First-principles data

1. amorphous Si3N4 film surface with NH2 and NH site densities of 4.3 and 4.3 nm⁻², respectively, reaction N-H* + Hf(NMe2)4 → N-Hf(NMe2)3* + HNMe2 (Hf(NMe2)4 = tetrakis(dimethylamido)hafnium) at a full inhibitor layer of methanesulfonic acid (bound by MeSO3H + NH2* → CH3SO3* + NH3; 3.4 per nm²), lateral cell area: 1.16 nm²: r2SCAN+rVV10 (remark: one patch of a glass that a learned potential made; the slab has a lower form) shorter forming-or-breaking H-N distance at the TS 1.02 Å, max of the two reacting H-N distances at the TS 2.20 Å, shorter forming-or-breaking Hf-N distance at the TS 2.29 Å, max of the two reacting Hf-N distances at the TS 3.09 Å
2. amorphous HfO2 with 6.7 OH per nm², reaction O-H* + HfCp(NMe2)3 → O-Hf(C5H5)(NMe2)2* + HNMe2 (HfCp(NMe2)3 = (cyclopentadienyl)tris(dimethylamido)hafnium) at a full inhibitor layer of trichloro(propyl)silane (bound by Si(nPr)Cl3 + H* → SiC3H7Cl2* + HCl; 2.5 per nm²), 1.19 nm² cell: r2SCAN+rVV10 (remark: a spectator ligand has slipped on or left its metal; an unconfirmed saddle; one patch of a glass that a learned potential made) d_TS(H–N), reacting atoms 1.31 Å, d_TS(Hf–O), reacting atoms 2.12 Å, d_TS(O–H), reacting atoms 1.20 Å, d_TS(Hf–N), reacting atoms 2.29 Å